Mg/W-codoped Hf0.5Zr0.5O2 in the antipolar Pbca phase, 6.25 cation% Mg and 6.25 cation% W, fully relaxed, single Hf14Zr14Mg2W2O64 SQS by r2SCAN+rVV10 -> cell volume per cation 32.89 Å^3
Pca2₁ Hf0.5Zr0.5O2 with Al on 12.5% and W on 6.25% of the cation sites, no applied stress, one quasirandom Hf13Zr13Al4W2O64 supercell, single-domain homogeneous reversal, Pbcm-mediated, O crossing from one side of the cation planes to the other by r2SCAN+rVV10 -> transition-state volume per cation 31.89 Å^3, theoretical energy band gap (at the transition state) 2.2 eV